We ran LAK on r2SCAN geometries on a Zn atom (neighbours O at 1.87, 1.96 and 1.98 Å; nearest metal Ga at 2.78 Å; 1.92 Å from the defect) at an O vacancy (charge +1; the missing O was bonded to 2 In and 1 Zn; nearest metals Zn at 1.9 Å, In at 2.0 Å, In at 2.0 Å, Ga at 3.3 Å and Zn at 3.6 Å) in amorphous InGaZnO4 (cooled at 3 K/ps) (remark: not checked against measurements; a learned potential made the glass; the isotropic part lacks core polarization; this form is never the stable one in HSE06) and found that its isotropic HFCC of ⁶⁷Zn is 62.5 MHz, its principal value of A(⁶⁷Zn) with the smallest magnitude is 55.3 MHz, its principal ⁶⁷Zn HFCC (middle in magnitude) is 59.4 MHz and its ⁶⁷Zn hyperfine coupling A$_{zz}$ (largest-magnitude principal value) is 72.8 MHz.
We ran LAK on r2SCAN geometries on a Zn atom (neighbours O at 1.89, 1.97 and 2.01 Å; nearest metal Zn at 2.58 Å; 2.1 Å from the defect) at an O vacancy (charge +1; the missing O was bonded to 4 Zn; nearest metals Zn at 1.6 Å, Zn at 2.1 Å, Zn at 2.7 Å, Zn at 2.7 Å and Ga at 3.2 Å) in gallium zinc oxide (amorphous, 1 Ga per 5 Zn) (remark: not checked against measurements; a learned potential made the glass; the isotropic part lacks core polarization; this form is never the stable one in HSE06) and found that its isotropic HFCC of ⁶⁷Zn is 252 MHz, its principal value of A(⁶⁷Zn) with the smallest magnitude is 239 MHz, its principal ⁶⁷Zn HFCC (middle in magnitude) is 240 MHz and its ⁶⁷Zn hyperfine coupling A$_{zz}$ (largest-magnitude principal value) is 276 MHz.